| formula | symmetry | functional | absorption of a small sphere in water (400 to 700 nm) [μm²/μm³] | absorption of a small sphere in water (700 to 1350 nm) [μm²/μm³] |
|---|---|---|---|---|
| tetragonal Rh2HfY | P4/mmm, no. 123 | r²SCAN | 20 | 7.1 |
| tetragonal Al4PdIr3 | P4/mmm, no. 123 | r²SCAN | 20 | 7.3 |
| orthorhombic IrNi2Sr | Pmmn, no. 59 | r²SCAN | 14 | 3.8 |
| monoclinic Ir2Mg2Si3 | C2/m, no. 12 | r²SCAN | 16 | 7.6 |
| orthorhombic PtPd2Mg5 | Pbam, no. 55 | r²SCAN | 26 | 2.6 |
| orthorhombic La4Te2S3 | Cmce, no. 64 | r²SCAN+rVV10 | 6.0 | 12 |
| cubic GaRuTa6 | Pm-3, no. 200 | r²SCAN | 11 | 2.7 |
| Y3Ir2Si4 | C2/m | r²SCAN | 14 | 6.1 |